First-principles data

Q: What does DFT (r2SCAN) give for Ge₆Mg₃P₈ [#212]?
A: The first-order pressure coefficient of the electronic gap is -5.5 meV/GPa, the calculated ∂Eg/∂(ln V) is 0.28 eV, the calculated change in the smallest direct energy gap per unit volumetric strain is 0.03 eV and the B is 51.8 GPa.

Q: What does r²SCAN+rVV10 give for C8H6Br2HgN4 [P21/c]?
A: The first-order pressure coefficient of the electronic gap is -216 meV/GPa, the calculated ∂Eg/∂(ln V) is 2.93 eV, the calculated change in the smallest direct energy gap per unit volumetric strain is 2.92 eV and the B is 13.5 GPa.

Q: What does DFT (r2SCAN) give for AgVTeO5 [P21/c]?
A: The first-order pressure coefficient of the electronic gap is -39.4 meV/GPa, the calculated ∂Eg/∂(ln V) is 1.64 eV, the calculated change in the smallest direct energy gap per unit volumetric strain is 1.31 eV and the B is 41.7 GPa.

Q: What does DFT (r2SCAN) give for Na2Te4O9 [P-1]?
A: The first-order pressure coefficient of the electronic gap is -108 meV/GPa, the calculated ∂Eg/∂(ln V) is 2.84 eV, the calculated change in the smallest direct energy gap per unit volumetric strain is 2.98 eV and the B is 26.4 GPa.

Q: What does DFT (r2SCAN) give for CuNbO₃ [#148]?
A: The first-order pressure coefficient of the electronic gap is -8.9 meV/GPa, the calculated ∂Eg/∂(ln V) is 0.96 eV, the calculated change in the smallest direct energy gap per unit volumetric strain is 0.95 eV and the B is 108 GPa.

Q: What does r²SCAN+rVV10 give for C18H12CrF6 [P-1]?
A: The first-order pressure coefficient of the electronic gap is 43.5 meV/GPa, the calculated ∂Eg/∂(ln V) is -0.54 eV, the calculated change in the smallest direct energy gap per unit volumetric strain is -0.60 eV and the B is 12.4 GPa.

Task: estimate the DFT (r2SCAN) result for CuFSeSr [#129].
Answer: first-order pressure coefficient of the electronic gap 77.7 meV/GPa, calculated ∂Eg/∂(ln V) -5.13 eV, calculated change in the smallest direct energy gap per unit volumetric strain -5.13 eV and B 66.0 GPa

As measured, O3PbTi (P4mm) has a bulk modulus of 81.56 GPa.
Q: What does DFT (r2SCAN) give for cubic O₃PbTi?
A: The first-order pressure coefficient of the electronic gap is -6.2 meV/GPa, the calculated ∂Eg/∂(ln V) is 1.20 eV, the calculated change in the smallest direct energy gap per unit volumetric strain is 1.26 eV and the B is 193 GPa.

Q: What does DFT (r2SCAN) give for RbSF5 [Pnma]?
A: The first-order pressure coefficient of the electronic gap is -74.9 meV/GPa, the calculated ∂Eg/∂(ln V) is 1.13 eV, the calculated change in the smallest direct energy gap per unit volumetric strain is 1.13 eV and the B is 15.1 GPa.

Q: What does DFT (r2SCAN) give for As₂ClO₁₀Pr₅ [#12] (remark: 4f levels left out)?
A: The first-order pressure coefficient of the electronic gap is 10.0 meV/GPa, the calculated ∂Eg/∂(ln V) is -0.91 eV, the calculated change in the smallest direct energy gap per unit volumetric strain is -2.56 eV and the B is 91.4 GPa.

Q: What does DFT (r2SCAN) give for Ag₂O₂Pd [#71]?
A: The first-order pressure coefficient of the electronic gap is 20.1 meV/GPa, the calculated ∂Eg/∂(ln V) is -2.01 eV, the calculated change in the smallest direct energy gap per unit volumetric strain is -1.62 eV and the B is 99.8 GPa.

Task: estimate the DFT (r2SCAN) result for InAl3N4 [Cm].
Answer: first-order pressure coefficient of the electronic gap 27.3 meV/GPa, calculated ∂Eg/∂(ln V) -5.16 eV, calculated change in the smallest direct energy gap per unit volumetric strain -5.16 eV and B 189 GPa

Task: estimate the DFT (r2SCAN) result for monoclinic Ag₂CO₃.
Answer: first-order pressure coefficient of the electronic gap 13.8 meV/GPa, calculated ∂Eg/∂(ln V) -0.64 eV, calculated change in the smallest direct energy gap per unit volumetric strain -0.61 eV and B 46.3 GPa

Q: What does r²SCAN+U give for Ba3MnHf2O9 [P-3m1]?
A: The first-order pressure coefficient of the electronic gap is 53.6 meV/GPa, the calculated ∂Eg/∂(ln V) is -9.12 eV, the calculated change in the smallest direct energy gap per unit volumetric strain is -9.24 eV, the logarithmic derivative of the magnetic moment with respect to volume is 0.71 and the B is 170 GPa.

Q: What does DFT (r2SCAN) give for As₅Nb₄Rh₅ [#82]?
A: The first-order pressure coefficient of the electronic gap is 0.5 meV/GPa, the calculated ∂Eg/∂(ln V) is -0.09 eV, the calculated change in the smallest direct energy gap per unit volumetric strain is 0.52 eV and the B is 162 GPa.

Q: What does r²SCAN+rVV10 give for Sn₂SrTe₃ [#71]?
A: The first-order pressure coefficient of the electronic gap is -57.9 meV/GPa, the calculated ∂Eg/∂(ln V) is 2.46 eV, the calculated change in the smallest direct energy gap per unit volumetric strain is 2.55 eV and the B is 42.4 GPa.